## Ca2Pd2Bi, (100) film, about 8 Å thick (on the ordered crystal's own axes), with Sr for the outermost Ca
MS1 results
remark: doubtful
electronic density of states near the Fermi level (within about 0.2 eV): 0.380 states/eV per atom

## ordered PdGe0.5Si0.5 [P4mm], (1 1 0) surface plane, 4.8 Å thick film
PET-MAD-S 1.6 (machine-learned potential) results
surface energy γ: 0.7 J m-2

## Fe4 Pd3 Pt2 [Imm2]
DFT (r2SCAN) results
remark: doubtful: the cells may differ in a second way, such as a distortion that only some of them made, so their differences needn't come from the stated change
average nearest-neighbor distance: 2.573 angstrom
unit cell dimension a: 3.897 angstrom
cell length b: 8.163 angstrom
c-axis lattice parameter: 7.930 angstrom
average bond length from Pd to its 12 closest atoms: 2.717 angstrom
average bond length from Pt to its 12 closest atoms: 2.710 angstrom

## ordered CrSn1.5Si0.5 [C2]
PET-OMat-S (machine-learned potential) results
remark: not the ground state; doubtful: it relaxed to a cell whose proportions differ from the given one's by over 8%
frequency of the highest optical mode at Γ in the computed cell: 291.7 cm^-1
CrSi2–CrSn2 mixing energy (Fddd endmembers as reference): 200.8 meV atom⁻¹

## Cs3 K1 Li2 Sb2 [Pm]
r2SCANh results
theoretical band gap E_g: 1.7 eV

## Ir1 Zr3 [I-42m], (1 0 0) surface plane, 13.3 Å thick film
hybrid DFT (HSE06) results
remark: doubtful: it includes the strain energy of another functional's geometry
surface energy γ: 2.0 J m-2

## Bi1 Pt2 Sb1 [P-6m2], neutral O_i, 32-site supercell
vdW-DF-C09 results
electronic density of states near the Fermi level (within about 0.4 eV): 0.491 states/eV per atom

## CoMnS3 [P21/m], (010) surface, 9.8 Å film
DFT (PBEsol) results
remark: doubtful
average nearest-neighbor distance: 2.156 angstrom
film thickness t from the outermost nuclear positions: 8.985 angstrom
min. internuclear distance: 2.078 angstrom

## Cr1 Ir1 Ti2 [P4/mmm]
r2SCAN+rVV10 results
remark: doubtful: a missing or small moment may come from starting with too little spin, or none
electronic density of states near the Fermi level (within about 0.4 eV): 0.815 states/eV per atom

## B1 Li1 Mg1 N2 [I-4m2], (1 0 0) surface plane, 3.8 Å thick film
hybrid DFT (HSE06) results
average nearest-neighbor distance: 1.589 angstrom
film thickness t from the outermost nuclear positions: 2.071 angstrom
min. internuclear distance: 1.320 angstrom

## Mo1 Nb1 P3 Ta1 [Cm], neutral Mo_Ta, 36-atom host supercell, chemical potentials taken from the elemental phases
OFR2 results
remark: doubtful: it includes the strain energy of another functional's geometry
formation enthalpy: 0.6 eV

## Cd1 Zr1 [P4/nmm], (1 1 0) surface plane, 4.3 Å thick film
hybrid DFT (HSE06) results
remark: doubtful: it includes the strain energy of another functional's geometry
surface energy γ: 1.3 J m-2